First-principles data

GeSi₂Sn in P3m1, trigonal, ε_biax = +2.4% in the (101̄0) plane
functional: PET-MAD-S 1.6 (machine-learned potential)
strain energy: 12.12 meV atom⁻¹
average of the two in-plane principal stresses (tension taken as positive): 3.179 GPa

AgCl₂Na in P3̄m1, trigonal
functional: DFT-PBEsol
a-axis lattice constant: 3.934 Å
lattice constant c: 18.80 Å
D_calc: 3.990 g cm⁻³
nearest-neighbor distance averaged over all atoms: 2.754 Å
min. Cl–1NN distance: 2.727 Å
distance from chlorine to the furthest atom in its first coordination sphere: 2.793 Å

BaO₆SrTiZr in Pmmm, orthorhombic, under 4 GPa
functional: DFT-PBE
electron band mass: 0.61 mₑ

InS₃Se₃Y₃ in R3m, rhombohedral
functional: PET-OMAD-S+D3(BJ) (machine-learned potential)
heat of formation: -1.6 eV atom⁻¹